First-principles data

SCAN gives HfNiCuAl [F-43m] a D(E) averaged from about 0.2 eV below to about 0.2 eV above EF of 0.408 states/eV per atom and an average Fermi velocity of 4.461 10⁵ m/s. DFT-r2SCAN gives NbW4Mo [C2/m] (P = 6 GPa) a D(E) averaged from about 0.2 eV below to about 0.2 eV above EF of 0.372 states/eV per atom. r²SCAN+SOC gives ordered PtIn0.2Al0.8 [P4/mmm] a mean atomic volume of 15.1 Å3/atom. optB86b-vdW gives VMoN [P4/nmm] a D(E) averaged from about 0.2 eV below to about 0.2 eV above EF of 0.596 states/eV per atom. rev-vdW-DF2 predicts that RbTlCuAuI4 [C2] (uniaxial strain ∥ [100]: -0.5%) has a calculated energy gap of 1.95 eV. MACE-MPA-0 (machine-learned potential) gives L10 CoPt (uniaxial strain ∥ [110]: +2.4%) (remark: without LO-TO splitting) a highest-frequency Γ mode without LO–TO splitting of 187 cm^-1. DFT-PBEsol predicts that Fe2Co4AlGaC2 [I4/mmm] has a D(E) averaged from about 0.4 eV below to about 0.4 eV above EF of 0.854 states/eV per atom, a spin polarization around the Fermi energy of -16.80 %, a GH of 135.4 GPa, a polycrystalline Young's modulus (Hill) of 345.1 GPa, a highest Γ-point phonon frequency of the simulation cell of 821.5 cm^-1 and a largest atomic spin magnetic moment of 0.392 μ_B. DFT-PBEsol predicts that FeAsTe [P21/c] (uniaxial strain ∥ [010]: -2%) has a calculated energy gap of 0.66 eV. DFT-r2SCAN predicts that Ba3CdO4 [Cmmm] (remark: without LO-TO splitting) has a highest-frequency Γ mode without LO–TO splitting of 446 cm^-1. DFT-HSE06 predicts that KLaSn2O6 [C2/m] has a mean atomic volume of 18.6 Å3/atom. r²SCAN+rVV10 gives PtNi2Ga3 [P4/mmm] a calculated energy gap of 0.00 eV. DFT-r2SCAN predicts that B1 aluminum nitride (sheared by +1.2% between the [110] and [001] axes) has a strain energy of 1.254 meV atom⁻¹ and a stress in shear of 4.068 GPa. OFR2 predicts that ordered Si1.5Ge0.5C3 [Cm] (-1.5% (100) biaxial strain) has a mean atomic volume of 10.0 Å3/atom. SevenNet-l3i5 (machine-learned potential) predicts that Pb2CdS2Se [Cm] (+3% (001) biaxial strain) has a strain energy of 8.316 meV atom⁻¹ and an average of the two in-plane principal stresses (tension taken as positive) of 1.512 GPa. DFT-r2SCAN predicts that Rb2H2Te [C2/c] (+1.6% (100) biaxial strain) has a unit-cell edge length a of 10.46 Å, a b lattice parameter of 6.106 Å, a cell parameter along the c axis of 10.63 Å, a ρ of 3.165 g cm⁻³, an average nearest-neighbour interatomic distance of 2.418 Å and a distance from Rb to its farthest first-shell neighbor of 4.449 Å. DFT (LDA) predicts that CdGa4P4Se [R3m] has a mean atomic volume of 21.0 Å3/atom.